With r2SCAN+rVV10, we obtain for monoclinic (P21/c) ZrO2 with Al on 12.5% of the cation sites and Ta on 12.5% of the cation sites (stress-free, one quasi-random Zr24Al4Ta4O64 cell) a mean static dielectric constant at fixed strain of 20.3, a smallest principal component of the clamped static dielectric tensor of 16.9, an intermediate principal value of the clamped static dielectric tensor of 21.1 and a maximum principal static dielectric constant, strain-clamped of 23.0. Calculations on an O atom (neighbours Ga at 1.79 Å (which has 3 O), Zn at 2.01 Å (4 O), In at 2.16 Å (6 O); 3.21 Å from the defect) at an O vacancy (charge +1; the missing O was bonded to 2 In, 1 Ga and 1 Zn; nearest metals Ga at 2.1 Å, In at 2.2 Å, In at 2.5 Å, Zn at 2.5 Å and In at 3.5 Å) in amorphous In-Ga-Zn-O (In:Ga:Zn = 5:1:3) with HSE06 on r2SCAN geometries (remark: a learned potential made the glass; the structure isn't a minimum in HSE06; it may ionize in a larger cell; this form is never the stable one in HSE06) yield an integrated s spin density within the atom's PAW sphere of 0.004 electrons and a n_p↑ − n_p↓ within the atomic PAW sphere of 0.035 electrons. With transition-state theory on r2SCAN+rVV10, we obtain for the reaction [C5H9N2]* + RuO4 → [C5H9N2]O2RuO2* at a full inhibitor layer of 1,3-dimethylimidazol-2-ylidene (bound by IMe + H* → C5H9N2*; 0.7 per nm²) on methylated amorphous SiO2 (a model of SiOCH), with 2.8 Si-CH3 and 1.4 OH per nm² (1.45 nm² cell, gas at 10 Pa) (remark: not checked against measurements; an unconfirmed saddle; one patch of a glass that a learned potential made; the slab may have a lower form; with estimated vibrations) an Arrhenius activation energy of the reaction from the adsorbed state at 250 °C of 0.70 eV, a log₁₀ of the Arrhenius prefactor for the surface reaction starting from the adsorbed state, in s⁻¹, at 250 °C of 11.9, a log10[k(250 °C)/s⁻¹] for the adsorbed precursor state reacting of 5.2 and a log10 of the forward rate per site in s⁻¹ at 250 °C, ignoring the reverse reaction of -2.3. Calculations on the gas-phase dissociative ionization e⁻ + nHexNH2 → CH3CH2CH2CH2CH2CHNH2⁺ + H + 2 e⁻ (parent molecule: hexylamine) with B2GP-PLYP-D3(BJ)//ωB97X-D3(BJ) (remark: this method's mean absolute error is over its lab check's limit) yield a thermochemical reaction threshold ΔE(0 K) of 9.26 eV.